Calculated properties

We ran r2SCAN+rVV10 on O/Cl-Ge(111) (one Cl atop every surface Ge, 0.8 O per nm²) (1.25 nm² surface cell) (remark: a rebuilt layer, which a real surface needn't reach; from a provisional projection) and found that its mean O-Ge ICOHP (added O bonded to 2 Ge) is -7.40 eV and its mean O-Ge bond order ICOBI (added O bonded to 2 Ge) is 0.79.